formula; system; method; remark; median energy of the non-lowest sites above the most stable [eV]
additional O atom in a-Ru50Zr50; mean of the per-cell values; r2SCAN on a learned potential's geometries; "a learned potential made the glass; too high, as those sites weren't relaxed in DFT"; 1.98